Simulation summary

When a sheet of Sb4Se3Te3 is calculated with LAK (remark: doubtful), the ionization energy is 4.90 eV.
We ran PBE on a sheet of VTe2 and found that its ionization energy is 5.10 eV.
When a sheet of HfPtS4 is calculated with PBEsol, the ionization energy is 6.01 eV.
When a two-dimensional structure of Bi2ScIn3Sb2Te12 (isotropic in-plane strain of +3%) is calculated with PBE, the ionization energy is 5.28 eV.